Calculations on a neutral S atom on Si's site in H-covered Si(001)-2×1, strained by +3.0% in its plane (2.51 nm² cell) with HSE06-D3(BJ)//r2SCAN+rVV10 (remark: r2SCAN+rVV10 missed its lab check; includes a rearrangement of the surface; its electronic state is in doubt; may include the trapping of the dopant's carrier) yield a layer-9-to-layer-2 segregation energy, negative values favour segregation of -0.61 eV and an E<sub>seg</sub>, 9th → 4th layer, between dimer rows (negative if favorable) of 0.07 eV.